crystal, space group, system, functional, remark, ionization potential [eV]
hexagonal Cs1 Nd1 O2 (0001) surface, "P63/mmc, hexagonal", "outermost layer half a plane of Cs, subsurface O, from the bulk band edges", r2SCAN, 4f levels left out, 2.18
orthorhombic K3 Nb1 S4 (011) surface, "Pnma, orthorhombic", "outermost layer S, subsurface S, from the bulk band edges", r2SCAN+rVV10, -, 5.95
monoclinic Ag1 Al4 In1 Te8 (001) surface, "C2, monoclinic", "outermost layer Te, subsurface Al, Te, Te and InAl, from the bulk band edges", r2SCAN+rVV10, -, 5.17
rhombohedral Cr2 O8 Sr1 Zn1 (10-14) surface, "R-3, rhombohedral", "outermost layer O, subsurface O, O, O and SrZnCr2, from the bulk band edges", r2SCAN, -, 8.20